First-principles data

α-ThSi2-type lanthanum digermanide (r2SCAN-optimized geometry) was studied in LAK, where its ballistic conductance per unit area across the (001) plane equals 0.441 ×10¹⁵ S/m², its ballistic conductance per unit area across the (100) plane equals 0.365 ×10¹⁵ S/m², its ballistic conductance per unit area across the (110) plane equals 0.395 ×10¹⁵ S/m², its ballistic conductance per unit area across the (101) plane equals 0.380 ×10¹⁵ S/m² and its ballistic conductance per unit area across the (111) plane equals 0.402 ×10¹⁵ S/m². a two-atom system of uncharged Li and Te in free space (spin-polarized (unrestricted), lowest state found) was studied in scalar-relativistic r²SCAN, where its twice the total spin projection (2S_z) at 0.1 Å equals 1, its twice the total spin projection (2S_z) at 0.125 Å equals 1, its twice the total spin projection (2S_z) at 0.15 Å equals 1, its twice the total spin projection (2S_z) at 0.2 Å equals 1, its twice the total spin projection (2S_z) at 0.25 Å equals 1 and its twice the total spin projection (2S_z) at 0.3 Å equals 1. a shorted capacitor of tetragonal (P4mm) BaTiO3 (001) between RuO2-ended SrRuO3(001) electrodes (21 cation planes thick, ending in BaO, cubic perovskite SrRuO3 strained to fit the film, abrupt single-domain model) was studied in PBEsol with a finer k-mesh on r²SCAN+rVV10 geometries (remark: the same calculation in r2SCAN+rVV10 missed its lab check; sensitive to spin; a band edge is near the Fermi level in r2SCAN+rVV10, so carriers may spill into the film; includes any change in the interface's bonding), where its electron barrier with polarization pointing away from the electrode minus that with it pointing toward the electrode equals 0.76 eV. An O atom (bonded to 1 Ga and 3 Zn; 2.96 Å from the defect) at an O vacancy holding one H (charge -1; as H on metal; the missing O was bonded to 1 Ga and 3 Zn; nearest metals Ga at 1.8 Å, Zn at 1.9 Å, Zn at 2.2 Å, Zn at 2.6 Å and Zn at 3.3 Å) in amorphous phase of In-Ga-Zn-O with 1:3:6 cation stoichiometry was studied in r²SCAN (remark: not checked against measurements; a learned potential made the glass; metals trap two of the electrons, and in HSE06 such forms are almost never as stable as charge +1; without the cell's charged background, about 0.2 eV higher per unit of positive charge; with the core hole its sign may differ), where its initial-state oxygen 1s core-electron binding energy minus its mean value in the film without defects equals 0.52 eV and its O 1s binding energy shift in the initial-state approximation, relative to the same atom without the defect equals 0.33 eV. the elementary step cyclo[CH(SiI)CHCHCHCH]* ⟶ cyclo[CH(Si)CHCHCHCH]* + I* on the Ni-terminated (100) facet of δ-Ni2Si in the cell setting b < a < c was studied in rev-vdW-DF2 (remark: not checked against measurements), where its reaction energy E_rxn, non-interacting separate adsorbates equals -0.89 eV. the gas-phase protolysis Ru(C2H5)Cp(CO)2 + HCOOH → Ru(HCOO)Cp(CO)2 + C2H6 was studied in ωB97X-D3(BJ), where its length of the first reactant's ruthenium–carbon bond undergoing reaction equals 2.13 Å, its Mayer bond order of the first reactant's reacting ruthenium–carbon bond equals 0.91, its Hirshfeld charge of Ru in the first reactant equals 0.33 e, its internuclear distance of the reacting H–O bond in the second reactant equals 0.97 Å and its BO_Mayer(H–O) of the reacting bond in reactant 2 equals 0.95. N on C's site in 4H-SiC [P63mc] (4H polytype, hexagonal (h) C site, charge +1, no free-carrier scattering, 1e20 defects/cm³, averaged over directions) was studied in PBEsol (partly with r²SCAN force constants) + T-matrix and Boltzmann transport (remark: the same calculation in r2SCAN missed its lab check on dopants that give free carriers), where its lattice thermal conductivity at 300 K with defect scattering from the mass difference only equals 424 W/(m K). The Fe_Ti defect in anatase titania (ground-state configuration in each charge state) was studied in r²SCAN (remark: the supercell may bias an open shell's anisotropy; not checked against measurements), where its minimum principal component of the elastic dipole tensor, charge state -2, Fermi level at the valence band maximum (positive for expansion) equals -0.4 eV, its intermediate principal value of the force dipole tensor (elastic dipole, positive for dilation of the crystal) in the -2 charge state, EF at the valence band top equals 8.3 eV and its elastic dipole tensor, max. principal value (q = -2, EF at VBM, > 0 for expansion) equals 8.3 eV. a two-atom system of uncharged Ni and Y in free space (lowest electronic state found, classical scattering, repulsive part of the potential, Y projectile on a stationary Ni target, lab-frame energy) was studied in scalar-relativistic r²SCAN (remark: not checked against measurements), where its Sn at 251 eV equals 440 eV Å², its Sn at 754 eV equals 851 eV Å², its Sn at 2515 eV equals 1640 eV Å² and its Sn at 7544 eV equals 2580 eV Å². Within r²SCAN+SOC, orthorhombic calcium germanide CaGe [Cmcm] (r²SCAN geometry, c < a < b setting) is found to have a ballistic conductance per unit area across the (111) plane of 0.283 ×10¹⁵ S/m². Ta_2 cluster on TiN(111) with O at 100% of the next-layer N sites (most stable configuration found, no reaction with the surface) was studied in r²SCAN+rVV10 (remark: this method missed its lab check; rests on an intact structure that is metastable against reacting with the surface; an idealized termination), where its Eb/n relative to isolated adatoms (positive = attractive) equals -0.82 eV, its energy required to detach a single atom from the cluster onto the bare surface as an isolated adatom equals -1.65 eV, its ΔE per atom relative to bulk metal equals 3.30 eV and its per-atom atomization energy of the supported cluster, to free atoms and the bare surface equals 5.00 eV. Within HSE, the N_O-H_i associate in wurtzite zinc(II) oxide [P63mc] (q = +1, S = 1/2, approximate Cs symmetry) is found to have a total spin population on the H atoms of 0.05 electrons, a total spin population on the N atoms of 0.72 electrons, a total spin population on the O atoms of 0.16 electrons and a total spin population on the Zn atoms of 0.06 electrons. Within r²SCAN ΔSCF on r²SCAN+rVV10 geometries, a surface O atom (bonded to 3 Hf, and to Hf of the adsorbate; 1.3 Å below the adsorbate-free surface's top heavy atom) beside the adsorbed product of the step O-H* + Hf(OMe)4 → O-Hf(OMe)3* + MeOH on hydroxylated monoclinic HfO2(-111) surface (2.3 terminal OH/nm², 2.3 bridging OH/nm²) (adsorbate coverage of 0.76 per nm²) (remark: its lab check passed, but had no case like this; the product may have lower forms) is found to have an O 1s core-electron binding energy (CEBE) from the adsorbate-free substrate's vacuum level on a scale anchored to one measured line of 535.30 eV, an O 1s BE shift from the substrate signal of 0.10 eV, an O 1s initial-state shift vs. the substrate line of -0.04 eV and an O 1s core-level shift from the substrate line (final-state part only) of 0.14 eV. the gas-phase reaction Zn(iPr-amd)(C2H5) → Zn(CH3CH(CH3)NC(CH3)NH)(C2H5) + CH3CHCH2 (iPr-amd: N,N'-diisopropylacetamidinate) was studied in optB88-vdW//PBE0-D3(BJ) (remark: not checked against measurements), where its molar reaction enthalpy at 298 K equals 73.5 kJ/mol. Within B2GP-PLYP-D3(BJ)//ωB97X-D3(BJ), the removal of SiH3 from gaseous SbH2(SiH3) to leave SbH2 (remark: not checked against measurements) is found to have a bond dissociation energy at 0 K of 2.44 eV. Within harmonic transition-state theory on optB88-vdW//rev-vdW-DF2, the reaction HCOOH* → HCO* + OH* on Ru(0001) precovered with 1.3 (EtCp) per nm² (lateral cell area: 1.59 nm²) (remark: the same calculation in rev-vdW-DF2 missed its lab check on clean surfaces' barriers) is found to have a log₁₀ of the forward rate constant kf (s⁻¹) at 200 °C of 10.4, a log₁₀ of the forward rate constant kf (s⁻¹) at 300 °C of 10.7 and a log₁₀ of the forward rate constant kf (s⁻¹) at 400 °C of 10.9. gaseous Ge(vinyl)3 (name: trivinylgermanium) was studied in ωB97M-V without VV10//ωB97X-D3(BJ) (remark: not checked against measurements), where its electronic contribution to the mean static polarizability equals 17.0 Å³. defect complex V_O + 2 H near the heterointerface of an amorphous Al2O3 film on amorphous InGaZnO4 (0.7 angstroms inside the InGaZnO4 (amorphous) from interface 2) was studied in TASK (remark: one site in one model; shallow levels aren't counted; the passivant doesn't stay bonded at the defect; its depth differs with its charge), where its preferred charge state for a Fermi level at the valence band top of amorphous InGaZnO4 equals 4 e and its stable charge state at the CBM of amorphous InGaZnO4 equals 0.00 e. Within GGA-PBEsol, the band of the O-H stretch of hydrogen-bonded OH bonded to two Ga (the highest in wavenumber of 4 such; 2 modes per cell) on hydroxylated β-Ga2O3(010), with 5.8 terminal OH and 5.8 bridging OH per nm² (1.4 nm² cell) is found to have an average length of the stretching bonds of 1.000 Å. Zn-Zr co-doped wurtzite AlN with 16.7% Zn and 16.7% Zr on the cation sites ((0001)-oriented film at +1% biaxial strain, single Al32Zn8Zr8N48 special quasirandom structure) was studied in r²SCAN+rVV10 (remark: not checked against measurements), where its longitudinal acoustic velocity along c (open circuit) equals 8.28 km s⁻¹. Within r²SCAN+rVV10//rev-vdW-DF2, the reaction SiCl2OCH(CH3)2* → SiClOCH(CH3)2* + Cl* on Si-terminated C49-TiSi2(021) (axes a < c < b) (remark: not checked against measurements) is found to have a reaction energy E_rxn, non-interacting separate adsorbates of -0.47 eV. Within r²SCAN, N on O's site in amorphous Ga-Zn oxide (Ga:Zn = 1:2) (at an O site originally bonded to Zn at 1.95 Å, Zn at 1.97 Å, Zn at 2.00 Å, Zn at 2.02 Å) (remark: a learned potential made the glass; not checked against measurements, and a related check on crystals missed; one site in one model) is found to have a reaction energy ΔE for V_O (charge 0) + ½N2 → filled site (charge -1) with EF at the conduction band minimum (negative if favourable) of 0.05 eV and a reaction energy ΔE for V_O (charge +2) + ½N2 → filled site (charge -1) with EF at the conduction band minimum (negative if favourable) of 0.10 eV. orthorhombic intermetallic Y3In5 [Cmcm] (r2SCAN-optimized geometry with lattice parameters b < a < c) was studied in r²SCAN+SOC, where its ballistic conductance per unit area across the (111) plane equals 0.305 ×10¹⁵ S/m². a two-atom system of uncharged B and In in free space (lowest-lying state found, measured from the free-atom dissociation limit) was studied in scalar-relativistic ωB97M-V (remark: not checked against measurements), where its interaction energy at a separation of 0.9 Å equals 69.12 eV, its interaction energy at a separation of 1 Å equals 44.68 eV, its interaction energy at a separation of 1.1 Å equals 29.46 eV, its interaction energy at a separation of 1.2 Å equals 19.51 eV, its interaction energy at a separation of 1.3 Å equals 12.75 eV and its interaction energy at a separation of 1.4 Å equals 8.057 eV.